* TaCp(CO)3 adsorbed on Si-terminated TaSi2(10-12): rev-vdW-DF2 (remark: the surface itself rearranges) shortest bond from adsorbate Ta to surface Si 2.69 Å, shortest bond from adsorbate Ta to surface Ta 3.28 Å, shortest bond from adsorbate C to surface Ta 2.08 Å, shortest bond from adsorbate C to surface Si 2.14 Å, shortest bond from adsorbate O to surface Ta 2.13 Å, longest Ta-C bond length within the adsorbate 2.66 Å